Simulation summary

Task: estimate the optB88-vdW result for YInGa3Al3N8 in Pm (remark: doubtful: it includes the strain energy of another functional's geometry).
Answer: formation energy referenced to the Pm phases of In2Ga3Al3N8 and Y2Ga3Al3N8 0.796 meV/atom